{"compound": "CdSb6S8I4", "space_group": "P-1", "system": "neutral Cd-on-I antisite (3-fold site), 38-atom cell, from the pure elements", "method": "DFT-HSE06", "remark": "doubtful: it includes the strain energy of another functional's geometry", "E_form [eV]": 2.15}
{"compound": "intermetallic Nb5W3", "space_group": "P4/mmm", "system": "neutral Vac_Nb center (site 1 of 3), supercell size: 32 atoms, chemical potential limit: Nb-rich", "method": "DFT-r2SCAN", "E_form [eV]": 5.05}
{"compound": "beta-FeSO4", "system": "neutral H_i center, 48-site supercell, all Δμ = 0 relative to the elemental phases", "method": "DFT-PBEsol", "E_form [eV]": 1.04}
{"compound": "In2BaS2Se2", "space_group": "Cccm", "system": "neutral Ba_In center, 28-site supercell, all Δμ = 0 relative to the elemental phases", "method": "DFT-r2SCAN", "E_form [eV]": -0.74}
{"compound": "TiTaAlC (titanium tantalum aluminum carbide)", "space_group": "P-6m2", "system": "neutral Ta_Al center (next to 6 Al and 6 Ta), 32-site supercell, all Δμ = 0 relative to the elemental phases", "method": "DFT-PBEsol", "E_form [eV]": 1.57}
{"compound": "FrSnBr3 (francium tin bromide)", "space_group": "Pm-3m", "system": "neutral Vac_Fr center, 35-site supercell, all Δμ = 0 relative to the elemental phases", "method": "DFT-r2SCAN", "E_form [eV]": 3.63}
{"compound": "SnGe5Se5Te", "space_group": "P3m1", "system": "neutral Ge_Te center, 48-site supercell, all Δμ = 0 relative to the elemental phases", "method": "PET-MAD-S 1.6 (machine-learned potential)", "remark": "doubtful: it relaxed to a cell whose proportions differ from the given one's by over 8%", "E_form [eV]": 1.36}
{"compound": "ZnGa2SnO6 (zinc gallium tin oxide)", "space_group": "P-3m1", "system": "neutral Sn_Zn center, 40-site supercell, all Δμ = 0 relative to the elemental phases", "method": "PBEsol+D3(BJ)", "remark": "doubtful: it includes the strain energy of another functional's geometry", "E_form [eV]": -0.32}
{"compound": "ScAlCl6", "space_group": "R3", "system": "neutral Cl-on-Al antisite, 32-atom cell, from the pure elements", "method": "MACE-MPA-0+D3(BJ) (machine-learned potential)", "E_form [eV]": 7.51}
{"compound": "Hf3Nb3TiC7 (hafnium niobium titanium carbide)", "space_group": "Cm", "system": "neutral Vac_Hf center (site 3 of 3), 42-site supercell, all Δμ = 0 relative to the elemental phases", "method": "DFT-PBEsol", "E_form [eV]": 8.23}
{"compound": "Fe5Al2", "space_group": "R-3m", "system": "neutral Fe vacancy (site 2 of 3), 28-atom cell, Fe-rich", "method": "DFT-PBEsol", "E_form [eV]": 1.87}
{"compound": "Al6As5Sb", "space_group": "Pmm2", "system": "neutral As-on-Sb antisite, 48-atom cell, from the pure elements", "method": "DFT-PBEsol", "E_form [eV]": -0.75}
{"compound": "intermetallic Mn3FePt2Ni6", "space_group": "Pmm2", "system": "neutral Mn_Pt center (next to 1 Fe, 3 Mn and 8 Ni), 24-site supercell, all Δμ = 0 relative to the elemental phases", "method": "DFT-PBEsol", "E_form [eV]": 1.10}
{"compound": "Au4In2Sb (gold indium antimonide)", "space_group": "P21/m", "system": "neutral In_Au center (10-fold site), 28-site supercell, all Δμ = 0 relative to the elemental phases", "method": "DFT-HSE06", "remark": "doubtful: it includes the strain energy of another functional's geometry", "E_form [eV]": -0.01}
{"compound": "intermetallic NbZn2Ga", "space_group": "P4/mmm", "system": "neutral Zn_Nb center, 32-site supercell, all Δμ = 0 relative to the elemental phases", "method": "DFT-HSE06", "remark": "doubtful: it includes the strain energy of another functional's geometry", "E_form [eV]": 2.66}
{"compound": "CaAlSiN3", "space_group": "P21", "system": "neutral O interstitial, 36-atom cell, from the pure elements", "method": "DFT-PBEsol", "E_form [eV]": -0.39}